H<sub>2</sub>* → 2 H* on Pt(111); r²SCAN+rVV10//rev-vdW-DF2 (remark: the same calculation in rev-vdW-DF2 missed its lab check; the path may rise further; probably too high; it probably has a faster way to split; only an estimate, as no saddle converged); E<sub>TS</sub> − E<sub>IS</sub>, with the adsorbed reactant as initial state: 0.01 eV; apparent activation barrier, referenced to the gas-phase reactant: -0.07 eV
CHCHCCH* → CHCCH* + CH* on hex. MoSi<sub>2</sub>(10-11) (Si-term.); optB88-vdW//rev-vdW-DF2 (remark: the same calculation in rev-vdW-DF2 missed its lab check); E<sub>TS</sub> − E<sub>IS</sub>, with the adsorbed reactant as initial state: 1.57 eV
CH<sub>2</sub>CHC_ads → CHCHC_ads + H_ads on silicon-terminated Mo<sub>3</sub>Si(110); rev-vdW-DF2 (remark: this method missed its lab check); E<sub>TS</sub> − E<sub>IS</sub>, with the adsorbed reactant as initial state: 0.77 eV
HCO_ads → CO_ads + H_ads on silicon-terminated TaSi<sub>2</sub>(10-12); rev-vdW-DF2 (remark: this method missed its lab check; the surface itself rearranges); E<sub>TS</sub> − E<sub>IS</sub>, with the adsorbed reactant as initial state: 0.84 eV
reaction Ru(EtCp)2* → Ru(cyclo[C(CHCH3)CHCHCHCH])(EtCp)* + H* on Ru(0001) precovered with 5.0 O per nm², slab cell with a surface area of 1.59 nm²; rev-vdW-DF2 (remark: this method missed its lab check on clean surfaces' barriers; the barrier may be too high, as the path starts above the reactants' lowest state); E<sub>TS</sub> − E<sub>IS</sub>, with the adsorbed reactant as initial state: 0.67 eV; change in apparent activation energy relative to the clean surface, both measured from the gas phase: 0.28 eV
the reaction SiClF* → SiCl* + F* on Si-terminated C49-TiSi2(021) (axes a < c < b); RPBE//rev-vdW-DF2; E<sub>TS</sub> − E<sub>IS</sub>, with the adsorbed reactant as initial state: 0.88 eV
reaction Al(Me-amd)(CH3)2* → Al(CH3)2* + Me-amd* on Ni(111), Me-amd: N,N'-dimethylacetamidinate; optB88-vdW//rev-vdW-DF2 (remark: the same calculation in rev-vdW-DF2 missed its lab check); E<sub>TS</sub> − E<sub>IS</sub>, with the adsorbed reactant as initial state: 0.41 eV; apparent activation barrier, referenced to the gas-phase reactant: -1.49 eV
the reaction Mo(CO)(NO)* → Mo(NO)* + CO* on Mo(110); RPBE//rev-vdW-DF2; E<sub>TS</sub> − E<sub>IS</sub>, with the adsorbed reactant as initial state: 1.14 eV
the reaction Ti(CH3)(Cp)* → Ti(CH3)* + (Cp)* on Al-terminated Al3Ti(110); rev-vdW-DF2 (remark: this method missed its lab check; the saddle has no imaginary mode on a rigid slab; a much lower path may exist; DFT didn't follow the whole path); E<sub>TS</sub> − E<sub>IS</sub>, with the adsorbed reactant as initial state: 1.83 eV
dissociation step Al(N(CH<sub>3</sub>)<sub>2</sub>)3Cl(ad) → Al(N(CH<sub>3</sub>)<sub>2</sub>)3(ad) + Cl(ad) on the Al/Ir-terminated IrAl(110) slab; RPBE//rev-vdW-DF2; E<sub>TS</sub> − E<sub>IS</sub>, with the adsorbed reactant as initial state: 0.91 eV
TaN(10-11) surface reaction N<sub>2</sub>H<sub>4</sub>* → NH<sub>2</sub>NH* + H* (ε phase, N-terminated slab); RPBE//rev-vdW-DF2; E<sub>TS</sub> − E<sub>IS</sub>, with the adsorbed reactant as initial state: 0.50 eV; apparent activation barrier, referenced to the gas-phase reactant: -0.67 eV
bond-breaking step CH<sub>2</sub>C* → CHC* + H* on oxygen-precovered iridium (111), 7.8 O nm⁻², slab cell with a surface area of 1.03 nm²; optB88-vdW//rev-vdW-DF2 (remark: the same calculation in rev-vdW-DF2 missed its lab check on clean surfaces' barriers); E<sub>TS</sub> − E<sub>IS</sub>, with the adsorbed reactant as initial state: 1.97 eV; reverse reaction barrier with respect to separately adsorbed products: 0.62 eV; change in apparent activation energy relative to the clean surface, both measured from the gas phase: 1.55 eV